DFT results

1. Mn1 Ni5 O8 (F4̄3m): r2SCAN meta-GGA theoretical gap between occupied and unoccupied bands at the sampled k-points (may overestimate the band gap, reported as 0 below 0.1 eV) 0.00 eV
2. CaVF5 (C2/c): r2SCAN meta-GGA theoretical gap between occupied and unoccupied bands at the sampled k-points (may overestimate the band gap, reported as 0 below 0.1 eV) 1.10 eV